Q: What does DFT-r2SCAN give for NbIr7 (Fm-3m)?
A: The mean density of states in a window of roughly ±0.4 eV centred on E_F is 0.711 states/eV per atom.

Q: What does r²SCAN+rVV10 give for mercury replacing aluminum (Hg_Al) (3-fold site) in IrAl3 (P63/mmc) (Hg doping level: 16.7%)?
A: The mean density of states in a window of roughly ±0.4 eV centred on E_F is 0.165 states/eV per atom.

Q: What does DFT-r2SCAN give for neutral platinum on the magnesium site (Pt_Mg) in Mg3Y3PtCuAl (P3) (27 atoms per supercell)?
A: The mean density of states in a window of roughly ±0.4 eV centred on E_F is 0.654 states/eV per atom.

Task: estimate the HISS result for MgCoGe (P4/nmm).
Answer: mean density of states in a window of roughly ±0.4 eV centred on E_F 0.266 states/eV per atom